DFT results

## YAG (yttrium aluminum garnet), Sr at the Al position (Sr$_\text{Al}$), 16a site, 6-fold coordinated by O, average neighbour distance 1.92 Å, with elemental reservoirs
r2SCAN with HSE06 band edges results
remark: not converged with the cell's size; not checked against measurements
formation energy with Fermi level in mid gap: 3.96 eV
most stable charge with Fermi level in mid gap: -1 e

## tetragonal ZnMgSe$_2$ (space group P$\bar{4}$m2, #115), Ti at the Mg position (Ti$_\text{Mg}$), ordered alloy, chemical potentials referenced to the elemental phases
rev-vdW-DF2 with HSE06 band edges results
remark: not checked against measurements
formation energy with Fermi level in mid gap: 1.07 eV
most stable charge with Fermi level in mid gap: 1 e

## triclinic Ge$_4$Se$_3$S (space group P$\bar{1}$, #2), Si at the Se position (Si$_\text{Se}$), ordered alloy, 2i site 3-fold coordinated by Ge, average bond length 2.57 Å, elemental reservoirs
HSE06 results
remark: not checked against measurements
formation energy with Fermi level in mid gap: 2.36 eV
most stable charge with Fermi level in mid gap: -2 e
formation energy with Fermi level at valence band top (charge +4): 1.73 eV
formation energy with Fermi level at valence band top (charge +2): 2.00 eV
formation energy with Fermi level at valence band top (charge 0): 2.64 eV
formation energy with Fermi level at valence band top (charge -1): 3.23 eV

## beta-silicon nitride, K at the Si position (K$_\text{Si}$), μ$_i$ = μ$_i$(pure element) for every species
HSE06 results
remark: not checked against measurements
formation energy with Fermi level in mid gap: 7.69 eV
most stable charge with Fermi level in mid gap: -3 e
formation energy with Fermi level at valence band top (charge +1): 10.11 eV
formation energy with Fermi level at valence band top (charge 0): 10.77 eV
formation energy with Fermi level at valence band top (charge -1): 11.99 eV
formation energy with Fermi level at valence band top (charge -2): 13.66 eV

## cubic AlGa$_7$As$_8$ (space group F$\bar{4}$3m, #216), C at the As position (C$_\text{As}$), ordered alloy, 16e site, 1 Al + 3 Ga neighbours at a mean 2.45 Å, pure elements as reservoirs
HSE06 results
remark: not checked against measurements
formation energy with Fermi level in mid gap: 2.35 eV
most stable charge with Fermi level in mid gap: -1 e
formation energy with Fermi level at valence band top (charge -1): 3.09 eV

## cubic Al$_3$InP$_4$ (space group P$\bar{4}$3m, #215), Gd at the In position (Gd$_\text{In}$), ordered alloy, chemical potentials referenced to the elemental phases
r2SCAN with HSE06 band edges results
remark: the guest's 4f shell is frozen; not checked against measurements
formation energy with Fermi level in mid gap: -0.72 eV
most stable charge with Fermi level in mid gap: 0.00 e

## zeta-niobium(V) oxide, Rh at the Nb position (Rh$_\text{Nb}$), μ$_i$ = μ$_i$(pure element) for every species
HSE06 results
remark: a hybrid suits this metal reservoir poorly; not checked against measurements
formation energy with Fermi level in mid gap: 8.32 eV
most stable charge with Fermi level in mid gap: -2 e
formation energy with Fermi level at valence band top (charge +1): 7.65 eV
formation energy with Fermi level at valence band top (charge 0): 8.74 eV
formation energy with Fermi level at valence band top (charge -1): 10.55 eV
formation energy with Fermi level at valence band top (charge -2): 12.40 eV

## tetragonal AlGaSb$_2$ (space group P$\bar{4}$m2, #115), interstitial K (K$_\text{i}$), ordered alloy, chemical potentials referenced to the elemental phases
r2SCAN+rVV10 with HSE06 band edges results
remark: a lower state may be missing; not checked against measurements
formation energy with Fermi level in mid gap: 1.10 eV
most stable charge with Fermi level in mid gap: 1 e